Computed values

Formula  Space group  Case  Theory  Remark  Result
one Pd adatom on O/W(110) (θ_O = 0.5 ML, 2×1 order, O in threefold hollows)  -  unreacted with the surface  r2SCAN+rVV10  this method missed its lab check  atomic binding energy to the surface, referenced to the atom in vacuum (positive if bound) 4.22 eV
Ge(100)-(2×1) with coadsorbed SH and H (one pair per dimer, all SH along one edge of the dimer row)  -  band of the Ge-S stretch of SH bonded to Ge (mixed with the Ge-S stretch of S bonded to Ge and Si; 2 modes per cell) at the reacting site after the step S-H* + SiMe3(NMe2) → S-SiMe3* + HNMe2, simulation cell of 1.3 nm²  PBEsol  not checked against measurements; the product may have lower forms  IIR per cell (E ⊥ surface) 8.5 km/mol
CoCp(CO)2 adsorbed on bare GaN(10-10)  -  not dissociated, surface concentration 1.01E14 cm-2  ωB97M-V//r2SCAN+rVV10  not checked against measurements  E_ads (negative for stable adsorption) -2.69 eV
[Ca(SO4)(H2O)7] (solvent: water)  -  square antiprismatic, singlet, ligand bound by 1 sulfuryl O; ligand, in any protonation state: sulfate  ωB97M-V/SMD//B3LYP-D4 with no outer waters  -  HOMO level -9.806 eV; E(LUMO) (may correspond to a diffuse state) 0.448 eV; gas-to-solution transfer energy (continuum solvent model) -324.3 kJ mol⁻¹; dipole moment μ 27.39 D
clean p(2×2)-reconstructed Si(100) surface with asymmetric dimers  -  band of the bend of CH bonded to two C and Hf (mixed with the C-C stretch of CH bonded to two C and Hf; antisymmetric deformation of CH3 bonded to N; the highest in wavenumber of 6 such; 2 modes per cell) at the reacting site after the step HfCp(NMe2)3 → Hf(C5H5)(NMe2)2* + NMe2*, simulation cell of 1.2 nm²  r2SCAN+rVV10  the product may have lower forms  intensity-weighted mean harmonic frequency 1467 cm-1; harmonic freq. (deuterated, H → D) 1363 cm-1
4H-SiC(0001), with one H on each top Si atom  -  reaction Si-H* + AlMe3 → Si-AlMe2* + CH4 (ligand exchange on a hydrogen-ended surface), 0.98 nm² cell  r2SCAN+rVV10  not checked against measurements; on the hexagonally stacked one of this polytype's two terraces  ΔE_ads of the pre-reaction complex (negative when bound) -0.39 eV; energy of the separated products relative to the separated reactants -0.28 eV; reaction energy ΔE from non-interacting reactants to adsorbed products, desorption not included -0.43 eV; energy change on desorption of the product molecule (adsorbed → gas) 0.15 eV
Ti diffusion in bulk Al  -  -  RPBE  the same calculation in r2SCAN missed its lab check  migration energy of the Ti–vacancy pair on Al sites 1.49 eV
alpha-quartz GeO2  P3_121, #152  P(Ge) center, total spin moment of 1 μB in the 0 charge state and 0 μB in the -1 charge state  HISS  one charge is never the lowest (negative U); such values missed their lab check  FWHM at 0 K of the luminescence from hole capture by a centre of charge -1 0.54 eV
Ni2Si  Pnma, #62  freestanding 1.05-nm-diameter nanowire oriented along the [010] direction, periodic Ni20Si10 cell of 30 atoms, current parallel to the wire, at 300 K  PBEsol on rescaled r2SCAN geometries  not checked against measurements; functionals differ widely on its moments; its moments gain little, and may vanish with more k-points  Sharvin conductance at a Fermi-level offset of -0.2 eV 6.46 G₀; Sharvin conductance at a Fermi-level offset of -0.1 eV 6.76 G₀; Sharvin conductance at a Fermi-level offset of +0.1 eV 5.76 G₀; Sharvin conductance at a Fermi-level offset of +0.2 eV 8.42 G₀
H diffusion along the coincidence interface of Ru(0001) with Al-terminated α-Al2O3(0001)  -  commensurate 3:1 interface supercell, rotated 30°, Al2O3 strained -1.6%/-1.6%  RPBE  the same calculation in r2SCAN missed its lab check; an idealized interface; some host atoms leave their sites in the lowest form; the cell's two interfaces act on each other across the thin layer  Arrhenius activation energy for diffusion along [2-1-10], including any point-defect formation term 0.43 eV; Arrhenius activation energy for diffusion along [01-10], including any point-defect formation term 0.43 eV
gaseous RuH  -  name: ruthenium monohydride  binary-encounter-Bethe (BEB) theory on G0W0 levels//ωB97X-D3(BJ)  not checked against measurements  Maxwell-averaged electron ionisation rate coefficient ⟨σv⟩ at Te = 2 eV 8.7e-16 m³/s; Maxwell-averaged electron ionisation rate coefficient ⟨σv⟩ at Te = 3 eV 4.7e-15 m³/s; Maxwell-averaged electron ionisation rate coefficient ⟨σv⟩ at Te = 5 eV 2.1e-14 m³/s; Maxwell-averaged electron ionisation rate coefficient ⟨σv⟩ at Te = 10 eV 7.9e-14 m³/s
wet-chemical scission of the organosilicate low-k model compound Si(OSiH3)2(OH)–CH3 at its Si–C bond by two molecules of HF in aqueous medium  -  with 3 extra waters treated explicitly, 1 mol L⁻¹ preassembled etchant, via an associative path other than the lowest path identified  PBE0-D3(BJ)/SMD//B3LYP-D4  this method missed its lab check  ΔG‡ at 25 °C (maximum rise in G from the reactants or any prior minimum) 179.5 kJ mol⁻¹
the reaction CCF3* → CCF2* + F* on Rh(100)  -  -  harmonic transition-state theory on rev-vdW-DF2  this method missed its lab check on barriers  decadic logarithm of the forward rate coefficient in s⁻¹ at 200 °C 3.1; decadic logarithm of the forward rate coefficient in s⁻¹ at 300 °C 4.9; decadic logarithm of the forward rate coefficient in s⁻¹ at 400 °C 6.2; log10 of the backward rate constant in site⁻¹ s⁻¹ at 300 °C and unit coverages 5.1
the gas-phase dissociative ionization e⁻ + BMe2(OPh) → BMe(OPh) + CH3⁺ + 2 e⁻  -  -  r2SCAN-D4//ωB97X-D3(BJ)  not checked against measurements  thermochemical onset at 0 K 14.25 eV
SiH3Cl(ads) → SiH2Cl(ads) + H(ads) on WSi2(112) (tetragonal, Si termination, O precoverage 12.9 nm⁻²)  -  A = 1.24 nm²  optB88-vdW//rev-vdW-DF2  the same calculation in rev-vdW-DF2 missed its lab check on clean surfaces' barriers; the surface itself rearranges; may include a further rebuilding of the surface  reverse reaction barrier with respect to separately adsorbed products 1.41 eV; apparent activation energy relative to the gas-phase reactant 0.71 eV
TiN(001)/a-ZrO2/TiN(001) stack with 5.2 extra O atoms per nm²  -  added N atom (bonded to 1 Ti at 1.78 Å and 2 Zr at 2.09 to 2.15 Å; 2.0 Å into the amorphous ZrO2 from the electrode's outer plane) at N on O's site (2.0 Å into the amorphous ZrO2 from the electrode's outer plane) in a stack  PBEsol ΔSCF on r2SCAN geometries  atoms' shifts narrowly missed their lab check; one small model of the interface  N 1s core-electron binding energy (CEBE) from the Fermi level, with one-line calibration to experiment 395.65 eV; ΔEB(N 1s) relative to the electrode-interior average without the defect -1.84 eV; initial-state (IS) core-level shift ΔEIS of N 1s, with the mean binding energy inside the electrode of the defect-free system taken as zero -2.04 eV; screening contribution to the N 1s binding-energy shift, referenced to the average inside the electrode of the defect-free stack 0.20 eV
fluorinated α-Al2O3(0001) with surface densities of 5.1 nm⁻² terminal F and 5.1 nm⁻² bridging F  -  etch step *AlF2 + HCl(g) → *AlF2-Cl + H (on 1 O) (HCl splitting its H-Cl bond), in-plane cell area of 1.37 nm²  transition-state theory on rev-vdW-DF2//r2SCAN+rVV10  not checked against measurements  log₁₀ of the barrier-crossing rate (s⁻¹ per free site) from the gas phase at 25 °C and 1 Torr -2.2; log₁₀ of the barrier-crossing rate (s⁻¹ per free site) from the gas phase at 250 °C and 1 Torr -0.2; log₁₀ of the barrier-crossing rate (s⁻¹ per free site) from the gas phase at 600 °C and 1 Torr 1.0; log10 of the forward rate constant (s⁻¹) at 25 °C, starting from the adsorbed reactant 2.3; log10 of the forward rate constant (s⁻¹) at 250 °C, starting from the adsorbed reactant 6.7; log10 of the forward rate constant (s⁻¹) at 600 °C, starting from the adsorbed reactant 9.1
4H-SiC (P63mc) doped with zinc to 1.3×10²¹ cm⁻³ (2.78% of the carbon sites)  -  r2SCAN cell dimensions of the dopant-free crystal, periodic neutral dopants, h site 4-fold coordinated by Si, local point group 3m, spin-orbit effects excluded  LAK on r2SCAN geometries  not checked against measurements; another form is close in energy, and other methods may prefer it  calculated mean energy of the third-lowest minority-spin impurity band in the gap (above the valence band edge) 2.63 eV; calculated bottom of the third-lowest minority-spin impurity band in the gap (above the valence band edge) 2.27 eV; calculated top of the third-lowest minority-spin impurity band in the gap (above the valence band edge) 2.92 eV; filling of the third-lowest minority-spin impurity band in the gap 0.0 %; share on Zn of the third-lowest minority-spin impurity band in the gap 28 %; share on Zn's neighbors of the third-lowest minority-spin impurity band in the gap 31 %
amorphous GaZnO_x (Ga/Zn = 2/1)  -  O atom (of a hydroxyl; neighbours Zn at 1.91 Å (which has 4 O), Zn at 1.95 Å (4 O), Zn at 2.07 Å (4 O); H at 1.017 Å; 1.02 Å from the defect) at interstitial H (charge +1; as a hydroxyl; nearest metals Zn at 2.2 Å, Zn at 2.4 Å, Zn at 2.5 Å, Ga at 2.7 Å and Zn at 2.9 Å), broadened by 1 eV, energy scale aligned to the experimental peak of ZnO  r2SCAN with a full core hole  not checked against measurements; a learned potential made the glass  X-ray absorption cross-section σ at O K-edge peak 1 of 3 1.43 Mb; maximum cross-section σ_max of O K-edge absorption peak 2 of 3 0.48 Mb; oxygen K-edge X-ray absorption cross section at peak 3 of 3 0.45 Mb
hexafluoroacetylacetone (enol) adsorbed on bare Cu(100)  -  coverage 0.99 per nm², intact  r2SCAN+rVV10  -  shortest C-Cu bond length between adsorbate and surface 2.00 Å; shortest O-Cu bond length between adsorbate and surface 1.98 Å; largest change in C–O bond distance upon adsorption 0.134 Å; maximum change in C–C bond length upon adsorption 0.103 Å; largest change in O–H bond distance upon adsorption -0.021 Å
Ni2Al3  P-3m1, #164  vacancy-assisted iridium migration, occupying the Al lattice site, associated with a missing Al atom  r2SCAN  not checked against measurements; activation energies built on it missed their lab check  barrier to migration parallel to the (001) plane 1.53 eV; upper-bound activation energy for migration in three dimensions 1.79 eV; maximum saddle-point energy of the dopant-moving jumps, with the lowest dopant–vacancy pair as zero 1.53 eV
Zn4SeS3  P-43m, #215  Sn(Zn) center, chemically ordered alloy  HSE06  -  nearest-neighbour distance dNN of Sn (neighbour: S), charge +2 2.43 Å; off-center distance of the Sn dopant, charge state +2 0.05 Å; nearest-neighbour distance dNN of Sn (neighbour: S), charge +1 2.56 Å; off-center distance of the Sn dopant, charge state +1 0.12 Å; nearest-neighbour distance dNN of Sn (neighbour: S), charge 0 2.66 Å; off-center distance of the Sn dopant, charge state 0 0.53 Å
rutile TiO2  -  Au(Ti) center, charge +1, atom: Au with 6 O at 1.98 to 2.00 Å, part of the defect  PBEsol ΔSCF on r2SCAN geometries  such values missed their lab check, which had only other elements; the frozen core may make Au's shifts too large; less sure, as charge may have moved towards the hole  Au 4f XPS chemical shift vs. Au on the Ti site (q = -3) 5.06 eV
Nb monomer on bare ZrN(100)  -  -  rev-vdW-DF2  the same calculation in r2SCAN+rVV10 missed its lab check on barriers; the program warned about an electronic state  adatom migration barrier for hopping in the most favourable direction 1.068 eV
tetragonal P42/nmc Hf0.5Zr0.5O2  -  coherent with the (101) plane of the polar phase at 0% biaxial strain, in its own most stable orientation, one SQS supercell (Hf16Zr16O64)  LDA  the same calculation in r2SCAN+rVV10 missed its lab check  energy relative to the polar orthorhombic Pca2_1 film 40.8 meV per formula unit
AlP  F-43m, #216  tensile loading in the [110] direction, uniaxial stress state  r2SCAN  -  [001] lateral strain at a longitudinal tensile strain of 15% -8.4 %; [001] lateral strain at a longitudinal tensile strain of 17.5% -10.0 %; [001] lateral strain at a longitudinal tensile strain of 20% -11.7 %; [001] lateral strain at a longitudinal tensile strain of 22.5% -13.4 %; [001] lateral strain at a longitudinal tensile strain of 25% -15.3 %; [001] lateral strain at a longitudinal tensile strain of 27.5% -17.7 %
reaction NiCp2* + H* → Ni(Cp)* + CpH* on Ni/Si-terminated NiSi(111) precovered with 2.6 H per nm²  -  A = 1.54 nm²  optB88-vdW//rev-vdW-DF2  the same calculation in rev-vdW-DF2 missed its lab check on clean surfaces' barriers; the layer rearranges into a higher form than its reference, and a lower one may exist; the path may rise further; the barrier may be too low, as DFT didn't follow the whole path; only an estimate, as no saddle converged  activation barrier with respect to the separately adsorbed reactants 1.00 eV
Zr2Al2O7 (amorphous)  -  reaction Zr-O + H2 → Zr-H + H-O of one molecule with one Zr-O bond, attack at Zr 6-fold coordinated by O, leaving O 3-fold coordinated by Zr at 103° and 126° to the reacting bond, one 2 Å bond chosen for low product energy  r2SCAN on r2SCAN+rVV10 geometries  barely checked against measurements; a learned potential made the glass; other bonds change too; probably about 0.2 eV too low, to judge by coupled cluster on molecules; the search is unsure in glasses with a metal; the attacked bond doesn't fully break  TS energy (relative to the isolated molecule and bare glass) 1.35 eV
Ge wet-etch step modeled by Ge-Ge cleavage of the GeH2(GeH3)-GeH3 cluster with HF in water  -  6 additional explicit water molecules, 1 M etchant, direct pathway without an adduct, not the lowest path found  ωB97M-V/SMD//B3LYP-D4  this method missed its lab check; rough, as a constrained structure stands in for a saddle; ωB97M-V's barriers for Ge and SiGe are far above those from measured etch rates  ΔG‡ at 25 °C (maximum rise in G from the reactants or any prior minimum) 157.1 kJ mol⁻¹
bare (110) surface of RuAl  -  ordered monolayer of the thiol C6H5F9S (R-SH → RS* + ½ H2, R = 1H,1H,2H,2H-perfluorohexyl), molecular coverage 2.28 nm⁻², 2 per periodic cell  rev-vdW-DF2  not checked against measurements; r2SCAN+rVV10's magnetism here may be an artefact  average reaction energy per adsorbate (uncoated surface and gas as reference, negative = favourable) -2.52 eV; grafting energy per unit area from the vapour onto the ungrafted surface (negative = favourable) -5.8 eV/nm²; work function of the bare surface 4.95 eV
HfO2  Pca21  Mg on Hf's site next to Si on Hf's site, charge -3, spin 1/2, about C1 symmetry, nucleus: O with 1 Si at 1.67 Å, 1 Mg at 2.11 Å and 1 Hf at 2.14 Å, 1.67 Å from the atom with the most spin  r2SCAN on HSE06 geometries  the electron may be partly the host's own; the sign means little, as η is near 1  oxygen-17 quadrupole coupling constant (QCC) 2.78 MHz
bilayer of a-Al2O3 on top of a-In3GaZn2O8  -  Ga atom (bonded to 4 O at 1.81 to 1.86 Å; 3.4 Å from the defect's centre; 0.2 Å into the amorphous In3GaZn2O8 from the interface) at an O vacancy with added NH (charge +6; 0.6 Å into the amorphous In3GaZn2O8 from the interface) in a stack  HSE06  one small model of the interface; includes a wider rearrangement of the stack; an unsure alignment; atoms move off their sites; the passivant doesn't stay bonded at the defect  IAO atomic charge of gallium in the electronic ground state 1.12 e